## C [Fd-3m], Sn on C's site next to interstitial C, in its lowest form at each charge
HSE06 results
remark: depends on the cell's size; the spin is unsure
trap level Et − Ev (0/−): 3.09 eV
pressure coefficient of the (0/-1) charge transition level with respect to the valence band edge: 2 meV/GPa
pressure dependence of the (0/-1) level depth below EC, d(EC − ET)/dP: 4 meV/GPa

## O vacancy with 2 La in place of Hf and Zr beside it near the interface of orthorhombic Hf0.5Zr0.5O2(100) on amorphous Al2O3, distance from interface 1 into the amorphous Al2O3: 0.0 Å
TASK results
remark: one site in one model; shallow levels aren't counted
preferred charge state with EF at the top of the valence band of orthorhombic Hf0.5Zr0.5O2: 0.00 e
lowest-energy charge state with the Fermi level at the conduction-band minimum of orthorhombic Hf0.5Zr0.5O2: -2 e

## tetragonal P4mm PbZr0.5Ti0.5O3(001) slab between two Co-terminated CoAl(001) contacts held at the same potential, 16 cation planes thick, ending in (Zr,Ti)O2 below and PbO above, ordered alloy, CsCl-type CoAl strained to fit the film, abrupt single-domain model, polarized toward the top interface, planes counted from the interface that the polarization points away from
r2SCAN+rVV10 results
remark: not checked against measurements
plane-resolved DOS at E = EF in cation plane no. 13: 0.0020 per eV per cation
plane-resolved DOS at E = EF in cation plane no. 14: 0.011 per eV per cation
plane-resolved DOS at E = EF in cation plane no. 15: 0.055 per eV per cation
plane-resolved DOS at E = EF in cation plane no. 16: 0.27 per eV per cation

## zinc-blende gallium arsenide [F-43m, cubic], Mo diffusing interstitially, path: the lowest for long-range travel, charge 0
PBEsol results
remark: a change of spin could lower the barrier; the same calculation in r2SCAN missed its lab check
migration volume (positive if pressure raises the barrier): 18.8 Å3
strain derivative of the migration barrier for biaxial strain in the (001) plane (tensile positive), minimum over orientations: -108 meV/%
maximum ∂Em/∂ε_biax over orientations, (001) plane, tensile strain positive: -53 meV/%
lowest (signed) strain coefficient of the migration energy among orientations, under uniaxial tension along [110]: -66 meV/%
largest (most positive) strain coefficient of the migration energy among orientations, under uniaxial tension along [110]: -13 meV/%

## Zr-site co-substituted BaZrO3 perovskite (1 Mg + 1 W, 8-f.u. cell), minimum-energy configuration among those examined, no residual stress, sp. gr. C2/m
PBEsol results
remark: not checked against measurements
minimum Γ-point optical phonon wavenumber (40-atom cell, without LO/TO splitting): 41 cm^-1
frequency of the hardest optical Γ mode in the 40-atom cell with no LO-TO correction: 809 cm^-1

## a Ga vacancy with added 3 H near the interface of SiO2 on the polar faces of GaN, 3.3 Å into the GaN from interface 1, the Ga face, (0001), of GaN against SiO2
r2SCAN results
remark: one site in one model; the defect moves or rebonds away from this site; not checked against measurements
binding energy (positive if bound) relative to 3 separate atoms of interstitial H 4.8 Å into the GaN (Fermi level at the VBM of GaN): 6.02 eV

## bare monoclinic ZrO2(-111), F atom (bonded to Xe, and to Zr of the surface) of intact adsorbed XeF2, coverage 0.75 per nm²
r2SCAN ΔSCF on r2SCAN+rVV10 geometries results
remark: its lab check passed, but had no case like this; at best metastable, as a reacted form is lower; less sure, as electrons probably drifted into a level that the hole pulls down
binding energy Eb of the fluorine 1s level with respect to the vacuum level of the surface without adsorbates (calibrated to one measured line): 690.38 eV

## Si0.5Ge0.5(100)-(2×1):H (one H per dimer atom), etch step (*Si)Ge(OH)3 + H2O(g) + H2O(g) → *SiH + Ge(OH)4(g) + H2O(g) (H2O breaking the last Ge-Si back bond, with a second H2O as the proton's relay; once the site has reacted with 2 H2O), at the germanium atom originally bound to oxygen at 1.78, 1.79 and 1.80 Å and to silicon at 2.40 Å, with the 2.40 Å bond being cleaved, 1.22 nm² slab model
HSE06-D3(BJ)//r2SCAN+rVV10 results
remark: its k-points omit Γ, so the gap may be too wide; one random arrangement of the alloy
calculated HOMO–LUMO gap of the thin slab before the step, including surface states: 2.22 eV
position of the slab's highest filled level prior to reaction, with the vacuum level set to zero: -5.25 eV
lowest unoccupied level of the slab relative to the vacuum level before reaction: -3.03 eV

## low-density amorphous InGaZnO4 (5.24 g/cm³), Ga atom (with a share of the trapped electrons; neighbours O at 1.86, 1.89 and 1.95 Å; nearest metal Ga at 2.58 Å; 1.44 Å from the defect) at an O vacancy with one H 2.1 Å away (charge -1; as H on metal; the missing O was bonded to 2 Ga and 1 Zn; the metals nearest to the vacant site are Ga at 1.4 Å, Ga at 1.4 Å, Zn at 1.9 Å, Ga at 3.8 Å and In at 3.8 Å)
r2SCAN results
remark: not checked against measurements; a learned potential made the glass; metals trap two of the electrons, and in HSE06 such forms are almost never as stable as charge +1; without the cell's charged background, about 0.2 eV higher per unit of positive charge; with the core hole its sign may differ
initial-state chemical shift of the Ga 1s binding energy from its mean in the defect-free film: 0.08 eV
initial-state Ga 1s core-level binding energy shift relative to the same atom in the defect-free structure: -0.05 eV

## amorphous In-Ga-Zn oxide (In:Ga:Zn = 3:1:1), O atom (bonded to 3 In at 2.05 to 2.07 Å), defect-free, quenched sample 5
r2SCAN results
remark: such values missed their lab check; a learned potential made the glass
¹⁷O C_Q: 5.48 MHz
electric-field-gradient (EFG) asymmetry η: 0.34

## complexation reaction [Co(C2O4)(H2O)4]⁺ + C2O4²⁻ → [Co(C2O4)2(H2O)2]⁻ + 2 H2O in water, ligand, in any protonation state: oxalate
r2SCAN-D4/SMD//B3LYP-D4 with no outer waters results
remark: the same calculation in ωB97M-V/SMD missed its lab check; the method's mean absolute error on like measurements is 10.1 log units
log K for binding at 25 °C: 24.2

## c-boron arsenide, Si–Si complex (Si_As–Si_B), charge 0, atom: Si with 3 B at 2.01 Å and 1 Si at 2.24 Å, part of the defect
r2SCAN ΔSCF results
remark: such values missed their lab check; one k-point can split like atoms by about 0.3 eV; the frozen core may make Si's shifts 10 to 20% too large
Si 2p core-level binding energy shift relative to substitutional Si on the B site in charge state +1: -2.01 eV
Si 2p initial-state CLS vs. Si_B (q = +1): -2.30 eV
final-state contribution to the Si 2p core-level shift relative to Si on the B site in charge state +1: 0.29 eV